{"compound": "otherwise clean GaAs(001)-c(4×4)α", "system": "reaction H* → H(g) (desorption of a radical) at a surface Ga atom, a neighbouring As bears nothing, the dimer is the middle one of its block, 1.28 nm² cell", "method": "HSE06-D3(BJ)//r2SCAN+rVV10", "remark": "not checked against measurements; its electronic state is in doubt", "energy of desorption [eV]": 1.89}